At the r2SCAN+U level, BaV4F12 [I4/mmm] shows a partial DOS of Ba 5d states at EF per eV and Ba atom of 0.010, a partial DOS of V 3d states at EF per eV and V atom of 0.93 and a partial DOS of F 2p states at EF per eV and F atom of 0.030.
According to r²SCAN, Mg2 Sc1 [No. 63] has a partial DOS of Sc 3d states at EF per eV and Sc atom of 1.56.
At the r²SCAN level, Ba1 Ga1 Ge1 [No. 187] shows a partial DOS of Ba 5d states at EF per eV and Ba atom of 0.65, a partial DOS of Ga 4s states at EF per eV and Ga atom of 0.042, a partial DOS of Ga 4p states at EF per eV and Ga atom of 0.30, a partial DOS of Ge 4s states at EF per eV and Ge atom of 0.033 and a partial DOS of Ge 4p states at EF per eV and Ge atom of 0.19.
According to r²SCAN, Ba1 Ga6 Pt1 [No. 123] has a partial DOS of Ba 5d states at EF per eV and Ba atom of 0.30, a partial DOS of Pt 5d states at EF per eV and Pt atom of 0.13, a partial DOS of Ga 4s states at EF per eV and Ga atom of 0.036 and a partial DOS of Ga 4p states at EF per eV and Ga atom of 0.25.
According to r²SCAN, Ga1 Sn3 Ti12 [No. 47] has a partial DOS of Ti 3d states at EF per eV and Ti atom of 0.95, a partial DOS of Ga 4s states at EF per eV and Ga atom of 0.011, a partial DOS of Ga 4p states at EF per eV and Ga atom of 0.15, a partial DOS of Sn 5s states at EF per eV and Sn atom of 0.012 and a partial DOS of Sn 5p states at EF per eV and Sn atom of 0.16.
According to r²SCAN, Au1 Cu4 Mn1 [No. 65] has a partial DOS of Mn 3d states at EF per eV and Mn atom of 0.41, a partial DOS of Cu 3d states at EF per eV and Cu atom of 0.10 and a partial DOS of Au 5d states at EF per eV and Au atom of 0.071.
At the r²SCAN level, B2 Nb2 Ru5 Zn1 [No. 127] shows a partial DOS of Nb 4d states at EF per eV and Nb atom of 0.52, a partial DOS of Ru 4d states at EF per eV and Ru atom of 0.64, a partial DOS of Zn 3d states at EF per eV and Zn atom of 0.049 and a partial DOS of B 2p states at EF per eV and B atom of 0.083.
According to r²SCAN, Ti10NiSnSb4 [I422] has a partial DOS of Ti 3d states at EF per eV and Ti atom of 0.97, a partial DOS of Ni 3d states at EF per eV and Ni atom of 0.67, a partial DOS of Sn 5s states at EF per eV and Sn atom of 0.011, a partial DOS of Sn 5p states at EF per eV and Sn atom of 0.14, a partial DOS of Sb 5s states at EF per eV and Sb atom of 0.005 and a partial DOS of Sb 5p states at EF per eV and Sb atom of 0.049.